Computed values

Within PET-OMAD-S (machine-learned potential), Ta₄Pt (space group Fmmm) is found to have a wavenumber of the lowest-lying optical phonon at the Brillouin zone centre (negative if imaginary) of 42.07 cm-1.
Within HSE06, Y₅SbP₄ (space group Immm) (+4.5% shear strain between [010] and [001]) is found to have a theoretical band gap of 0.00 eV.